First-principles data

DFT (PBEsol) run on Pt (Fm-3m), solute Cu on the (111) surface, unreconstructed, with the B step (close-packed, with a triangular microfacet), on the vicinal (332) surface with terraces 12.8 Å wide, one Cu per 8.3 Å of step, with Cu attached to the step as an adatom finished: vertical distance above the unrelaxed step edge = -0.24 Å, signed horizontal distance from the ideal, unrelaxed step edge (downhill positive) = 2.10 Å, minimum Cu-Pt distance = 2.44 Å
DD-PBE0 run on O_i in a-In-Ga-Zn-O (In:Ga:Zn = 3:2:1), at a site where it rests at charge 0 as a peroxide ion, with O bonded to In at 2.13 Å, In at 2.27 Å, and O bonded to In at 2.23 Å, In at 2.25 Å, In at 2.34 Å, Fermi level at the conduction band minimum, against ½O2 (remark: a learned potential made the glass; not checked against measurements, and a related check on crystals missed; a single hole may be bound too weakly; one site in one model) finished: E^f (q = -1) = 0.11 eV
r²SCAN+rVV10 run on F-doped silicon oxide (SiOF) with 7 at.% F (amorphous Si₃₆F₈O₆₈ model), reaction Si-F + HBr → Si-Br + HF of one molecule with one Si-F bond, attack at Si bearing 1 F and 3 O, leaving F attached to 1 Si, at one 1.58 Å bond selected for a low-energy TS (remark: not checked against measurements; the glass is a bond-switching model) finished: energy of the unreacted molecule adjacent to the bond vs. the isolated molecule and guest-free glass = -0.43 eV
DFT (PBEsol) run on CdTe (F-43m), stretched along [111], otherwise unconstrained finished: tensile Cauchy stress σ at a strain of 20% = 6.02 GPa
LAK on r²SCAN geometries run on amorphous InGaZnO4 (cooled at 3 K/ps), H atom (of a hydroxyl; nearest O at 1.002 and 1.51 Å; its O has In at 2.13 Å (which has 6 O), Zn at 2.29 Å (5 O), In at 2.35 Å (6 O)) at interstitial H (charge -1; as a hydroxyl; nearest metals Ga at 2.4 Å, Zn at 2.6 Å, Ga at 2.6 Å, In at 2.7 Å and In at 2.9 Å) (remark: such values missed their lab check, which had only other elements; a learned potential made the glass; metals trap two of the electrons, and in HSE06 such forms are almost never as stable as charge +1; includes a lasting rearrangement of the glass) finished: ²H QCC (C_Q) = 0.175 MHz, quadrupole asymmetry parameter η = 0.05
r2SCAN meta-GGA run on O vacancy decorated with 2 H atoms near the amorphous Al₂O₃/amorphous InGaZn₄O₇ interface, a-Al₂O₃ side of interface 1, d = 5.2 Å (remark: one site in one model; the passivant doesn't stay bonded at the defect; this method missed its lab check) finished: equilibrium O-H bond length, charge state +4 = 1.034 Å, harmonic O-H stretch wavenumber, charge state +4 = 2404 cm^-1, fundamental O-H stretch frequency (anharmonic), charge state +4 = 1732 cm^-1, harmonic O–deuterium stretch wavenumber, q = +4 = 1750 cm^-1, anharmonic ν(O-D), q = +4 = 1384 cm^-1
RPBE//rev-vdW-DF2 run on SiH₂(CH₃)₂* dissociation into SiH₂CH₃* and CH₃* on Mo(110) (remark: not checked against measurements) finished: energy change of the surface reaction, each species adsorbed on its own = -0.47 eV
detailed balance with unit sticking on rev-vdW-DF2 run on CH₃Cl adsorbate on Ru/Si-terminated RuSi(110) in the CsCl structure (remark: this method missed its lab check on binding energies) finished: lg(k_des/s⁻¹) at T = 200 °C = 10.7, lg(k_des/s⁻¹) at T = 300 °C = 11.3, lg(k_des/s⁻¹) at T = 400 °C = 11.8